DFT results

lithium iodate(10-10) surface [P6₃], 14.0 Å thick film by WC → electron affinity 3.25 eV
AuTeI(001) surface [P2₁/c], 14.3 Å thick film by GGA-PBE → electron affinity 4.77 eV
germanium(II) selenide, two-dimensional structure by SCAN → electron affinity 3.42 eV
hafnium titanate(010) surface [P2₁/m], 3.8 Å thick film by HSEsol → electron affinity 3.00 eV
BiSbTe₃, two-dimensional structure by DFT-LDA → electron affinity 4.77 eV
SnSSe [P3m1], two-dimensional structure, 2 layers thick by DFT-LDA → electron affinity 5.39 eV
WMoTe₄, two-dimensional structure by HSE06@PBE → electron affinity 3.23 eV
Cd3SeTe2 [Imm2], (010) surface, 20.2 Å film by DFT-LDA → electron affinity 4.67 eV
K₂Au₂GeSe₄(001) surface [Fddd], 11.8 Å thick film by WC → electron affinity 3.24 eV
magnesium metasilicate(100) surface [C2/m], 20.8 Å thick film by HSE06@PBE → electron affinity 3.01 eV
Cs₂PtC₂(11-20) surface [P-3m1], 8.6 Å thick film by PBE0@PBE → electron affinity 1.14 eV
lead monosulfide(10-10) surface [P6₃mc], 14.2 Å thick film by r²SCAN → electron affinity 4.11 eV; vs expt.: PbS (Fm-3m): electron affinity = 4.6 eV (300 K)
CdBrI [P3m1], two-dimensional structure, 4 layers thick by PBE+D3 (remark: doubtful) → electron affinity 4.91 eV
aluminum orthotantalate(100) surface [C2/m], 11.6 Å thick film by HSE06@PBE → electron affinity 3.01 eV
ZnHgTe2 [R3m], (11-20) surface, 6.8 Å film by PBE+D3(BJ) → electron affinity 4.04 eV
r-BN [R3m], sheet, 2 layers by GGA-PBEsol (remark: doubtful) → electron affinity 1.43 eV; vs expt.: BN (cubic, F-43m): electron affinity = -0.3 eV
Ga₃PAs₂(010) surface [Imm2], 17.8 Å thick film by r²SCAN → electron affinity 4.02 eV
SnGeSi(010) surface [Cm], hydrogen-terminated film, 8.4 Å thick by HSEsol → electron affinity 3.29 eV
Sn₃GeS₈ [P2/m], two-dimensional structure, layer number N = 1 by PBE0@PBE → electron affinity 4.84 eV
CuPt-ordered InGaSb₂(11-20) surface, 8.9 Å thick film by optB86b-vdW → electron affinity 4.10 eV
Ag₂HgSiTe₄(100) surface [I-42m], 15.7 Å thick film by r²SCAN → electron affinity 4.81 eV
InScN₂(11-20) surface [P3m1], 7.1 Å thick film by AM05 → electron affinity 2.88 eV
ZrSeS2, V substituting for Zr (next to 4 S and 4 Se) in a sheet, 1 in 8 by r²SCAN (remark: doubtful) → electron affinity 4.72 eV
InGaSSe [R3m], two-dimensional structure, 4 layers thick by PBE+D3(BJ) (remark: doubtful) → electron affinity 4.78 eV